Simulation summary

At the r2SCAN on r2SCAN+rVV10 geometries level, a surface N atom (bonded to 2 Si, and to Al of the adsorbate; 1.4 Å below the adsorbate-free surface's top heavy atom) beside the adsorbed product of the step N-AlEt2* + NH3 → N-AlEt(NH2)* + C2H6 (earlier: AlEt3 monomer binds at N-H and loses Et as C2H6) on β-Si3N4(0001) with 6.0 NH2 and 6.0 NH per nm² (coverage 0.67 per nm²) (remark: the product may have lower forms) shows a Bader charge of N (ground state) of -2.32 e and a Bader charge of N (with the core hole, counting its charge) of -1.72 e. According to RPA+rSE@PBEsol//r2SCAN+rVV10, AlMe3 adsorbed on a free monolayer of MoS2 (coverage 0.72 per nm², intact) (remark: not checked against measurements; counts from the monomer, though the vapour can be largely dimers) has an adsorption energy (negative if bound) of -0.55 eV.